Simulation summary

compound  symmetry  case  theory  remark  result
HZO  Pc, monoclinic  O(i)–O(i) complex, polar orthorhombic phase, Hf and Zr in alternate (001) planes, charge +1, spin 1/2, about C1 symmetry, nucleus: O with 1 O at 1.43 Å, 2 Hf at 2.08 to 2.15 Å and 1 Zr at 2.74 Å, part of the defect, 3.2 Å from the atom with the most spin  DD-PBE0 on HSE06 geometries  this charge is never the stable one  ¹⁷O isotropic hyperfine coupling constant -4.01 MHz; b(¹⁷O) in A∥ = a + 2b -6.19 MHz; ¹⁷O quadrupolar coupling constant C_Q -17.2 MHz; atomic spin population (Voronoi partitioning) 0.032 electrons
gas-phase reaction GaMe2(acac) → GaMe(acac) + Me  -  acac: acetylacetonato  a collision-limit estimate on CCSD(T)//PBE0-D3(BJ)  not checked against measurements  log10 of an upper bound on the high-pressure rate constant in s⁻¹ at 200 °C -18.2; log10 of an upper bound on the high-pressure rate constant in s⁻¹ at 300 °C -11.8; log10 of an upper bound on the high-pressure rate constant in s⁻¹ at 400 °C -7.3
clean (110) facet of Mo  -  reaction Ru(tmm)(CO)3 → C7H5O3Ru* + H* (by C-H scission; Ru(tmm)(CO)3 = tricarbonyl(trimethylenemethane)ruthenium) at a full inhibitor layer of butanethiol (bound by BuSH → C4H9S* + ½ H2; 5.9 per nm²), cell footprint 1.54 nm², gas pressure set to 10 Pa  transition-state theory on r2SCAN+rVV10  not checked against measurements; from a constrained structure, not a true saddle; the inhibitors move aside, over an unknown barrier; with estimated vibrations  log10(A / s⁻¹) for the reaction from the adsorbed state at 250 °C 10.6; log10(k/s⁻¹) from the adsorbed state at 250 °C -22.8
interstitial H in amorphous InGaZnO4 of low density (5.24 g/cm³)  -  mean over O sites bonded to 2 Ga + 1 Zn  r²SCAN  a learned potential made the glass; not checked against measurements  ΔE relative to the O-site average, q = +1 0.07 eV